DFT results

1. breaking of the silicon-silicon bond in Si(OH)3-SiH2F (a molecular model of silicon) by the HF2⁻ ion in water, 3 additional explicit water molecules, 1 M etchant, associative mechanism: PBE0-D3(BJ)/SMD//B3LYP-D4 (remark: this method missed its lab check; the change with temperature is unreliable) log10 of the Eyring rate per bond in s⁻¹ (80 °C, 1 mol/L of etchant) 2.0
2. the aqueous cleavage of the Si-N bond of Si(NHSiH3)2(NH2)-NHSiH3 (a cluster model of silicon nitride) by HF2⁻ with NH4⁺, 3 further explicit waters, etchant at 1 mol/L, its parts already together, associative path: LC-ωPBE-D3(BJ)/SMD//B3LYP-D4 (remark: this method missed its lab check; the change with temperature is unreliable; probably overstates the barrier, as another protonated group would leave first; ωB97M-V's Si-N barriers are far below those from measured etch rates) log10 of the Eyring rate per bond in s⁻¹ (80 °C, 1 mol/L of preassociated etchant) 6.2
3. the aqueous oxidation of the Si-H bond of SiH-H on an edge of a ten-atom cage cut from silicon and capped with H, as on a (100) face (a cluster model of silicon) by H2SO5, 3 further explicit waters, etchant at 1 mol/L, its parts already together, one-step oxidation: LC-ωPBE-D3(BJ)/SMD//B3LYP-D4 (remark: this method missed its lab check; the change with temperature is unreliable; B3LYP-D4 and ωB97M-V disagree, so the saddle may be misplaced) log10 of the Eyring rate per bond in s⁻¹ (80 °C, 1 mol/L of preassociated etchant) -11.3, log10 of the Eyring rate per bond in s⁻¹ (130 °C, 1 mol/L of preassociated etchant) -9.5
4. the aqueous cleavage of the Zr-O bond of Zr(OH)3-OZr(OH)3 (a cluster model of ZrO2) by F⁻, 3 further explicit waters, etchant at 1 mol/L, a path on which the metal first binds the new group: LC-ωPBE-D3(BJ)/SMD//B3LYP-D4 (remark: this method missed its lab check; the change with temperature is unreliable; the metal has fewer neighbors than in many solids, so may react far more easily than its film; the metal may hold too few waters; ωB97M-V's barriers on metals are below measured ones; forms with a further bridge, which can be much lower, were left out) log10 of the Eyring rate per bond in s⁻¹ (80 °C, 1 mol/L of etchant) 4.8